crystal & space group & case & functional & remark & result & experimental value \\
\hline
CoRuAl$_{2}$ & P4/mmm & +1.5% strain applied along the [001] axis & MACE-MPA-0 (machine-learned potential) & - & elastic strain energy 2.407 meV per atom; uniaxial stress (+ tensile, − compressive) 3.954 GPa & - \\
HgGeTe$_{2}$ & - & ultrathin sheet, biaxial in-plane strain ε = +2.4% & HSE06 & doubtful & valence band maximum below the vacuum level 5.42 eV & - \\
KSe$_{3}$Cl & R3m & - & LDA & - & E$_{f}$ -0.43 eV atom⁻¹ & - \\
MgO & - & - & HSE06 & - & calculated minimum direct energy gap 6.500 eV & band gap = 7.6 eV \\
Si$_{8}$CGe$_{7}$ & C2 & - & GFN1-xTB (tight binding) & - & average volume per atom 21.1 Å^3/atom & - \\
Ga$_{2}$Al$_{2}$GeO$_{8}$ & C2/m & - & HSE06@PBE & - & calculated minimum direct energy gap 4.920 eV & - \\
AgBP$_{2}$S$_{6}$ & - & ultrathin sheet, biaxial in-plane strain ε = +0.75% & PBE0@PBE & - & valence band maximum below the vacuum level 6.86 eV & - \\
MgZnO2 & P3m1 & at 10 GPa & PBEsol & without LO-TO splitting & maximum zone-center phonon frequency (no LO-TO splitting) 604 1/cm & - \\
SnGeSTe & R3m & -3.6% biaxial strain in the (0001) plane & rev-vdW-DF2 & - & softest optical mode frequency at q = 0 (negative if unstable) 59.94 1/cm & - \\
Al8C3Sn3 & C2/m & at 2.5 GPa & PBEsol & - & longest center-to-vertex distance in the Sn coordination polyhedron 3.232 Å; volumetric change -3.096 % & - \\
SrTi$_{2}$ZrO$_{6}$ & P4/mmm & pressurized to 16 GPa & r2SCAN & - & D(E) averaged from about 0.2 eV below to about 0.2 eV above E$_{F}$ 0.450 states/eV per atom; maximum local spin moment 0.000 μB & - \\
Hf2TiCrN4 & P2/m & +1% biaxial strain in the (100) plane & PBE & - & D(E) averaged from about 0.4 eV below to about 0.4 eV above E$_{F}$ 0.424 states/eV per atom; maximum local spin moment 1.739 μB; elastic strain energy 3.040 meV per atom; mean in-plane normal stress in the tension-positive convention 4.631 GPa & - \\
SnGe3 & P-4m2 & - & PBEsol & - & a-axis lattice constant 4.163 Å; lattice parameter c 5.913 Å; density 5.454 g/cm³; mean nearest-neighbour (NN) spacing 2.524 Å; minimum first-shell distance around Sn 2.615 Å; longest center-to-vertex distance in the Sn coordination polyhedron 2.615 Å & - \\
BaCaZr$_{2}$O$_{6}$ & I$\bar{4}$2m & in the SrCaZr$_{2}$O$_{6}$ lattice & HSE06@PBE & - & calculated minimum direct energy gap 5.671 eV & - \\
Sn$_{3}$Ge$_{7}$C$_{2}$ & Cm & - & PET-OMAD-S (machine-learned potential) & - & average volume per atom 21.2 Å^3/atom & - \\
Co4HfZrSi4 & P4/mmm & +2.4% uniaxial strain along [110] & PBEsol & - & D(E) averaged from about 0.2 eV below to about 0.2 eV above E$_{F}$ 0.588 states/eV per atom; elastic strain energy 6.832 meV per atom; uniaxial stress (+ tensile, − compressive) 6.594 GPa & - \\